Calculated properties

When the Hf_Al-Hf_Al associate in theta-Al2O3 (charge +1, spin 1/2, on the Al site with 6 O at a mean 1.93 Å and the Al site with 6 O at a mean 1.93 Å, about Cs symmetry, nucleus: Al with 6 O at 1.83 to 2.05 Å, 3.15 Å from the atom with the most spin) is calculated with PBEsol on HSE06 geometries (remark: the isotropic part lacks core polarization), the ²⁷Al isotropic hyperfine coupling constant is 9.73 MHz and the ²⁷Al anisotropic hyperfine constant b (A∥ = a + 2b) is 0.47 MHz.
We ran r2SCAN on HSE06 geometries on Ca on Al's site in wurtzite AlN [P63mc] (charge +1, spin 1, about Cs symmetry, nucleus: Al with 4 N at 1.85 to 1.91 Å, 1.91 Å from the atom with the most spin, mean of 2 alike) (remark: the isotropic part lacks core polarization) and found that its ²⁷Al isotropic hyperfine coupling constant is -13.1 MHz and its ²⁷Al anisotropic hyperfine constant b (A∥ = a + 2b) is 0.28 MHz.